Computed values

[r²SCAN] Na2AcScSe4 in P2/m: heat of formation = -1.87 eV atom⁻¹
[r²SCAN+rVV10] SnTa2 in I4/mmm, tetragonal: heat of formation = -0.06 eV atom⁻¹
[HSE06] Sr2Se3 in I41md, tetragonal: heat of formation = -1.69 eV atom⁻¹
[mBEEF] YSeF in P4/nmm: heat of formation = -3.09 eV atom⁻¹
[AM05] AgVSi2 in P4/mmm, tetragonal: heat of formation = -0.02 eV atom⁻¹
[r²SCAN] Zr3NbAl2C2 in P3m1: heat of formation = -0.73 eV atom⁻¹
[optPBE-vdW] Pd4Si in Cmmm, orthorhombic: heat of formation = -0.41 eV atom⁻¹
[r²SCAN] MgLa3N in P4/mmm, tetragonal: heat of formation = -0.65 eV atom⁻¹
[r²SCAN] PdSr2Se in R-3m, rhombohedral: heat of formation = -1.36 eV atom⁻¹
[HSE06] Ga2Na2S3Se in C2, monoclinic: heat of formation = -1.06 eV atom⁻¹
[r²SCAN+rVV10] Ni3Mo in Pmmm, orthorhombic: heat of formation = 0.04 eV atom⁻¹
[optB88-vdW] Ba3Br5Cl in Amm2: heat of formation = -2.67 eV atom⁻¹